## gaseous ZnF(acac)⁺, doublet, cation of: (acetylacetonato)fluorozinc
ωB97X-D3(BJ) results
Zn–F separation: 1.742 Å
Zn–O interatomic distance (central atom to ligand): 1.991 Å
smallest ∠(F–Zn–O): 134 deg
largest fluorine–zinc–oxygen bond angle: 136 deg
O-Zn-O bond angle: 90 deg

## the product complex of the gas-phase ligand exchange IrF6 + Zn(C2H5)2 → Ir(C2H5)F5 + Zn(C2H5)F, quartet
ωB97X-D3(BJ) results
Zn–F separation for the bond created by the reaction: 1.78 Å
Mayer bond order for the zinc–fluorine bond established in the course of the reaction: 0.82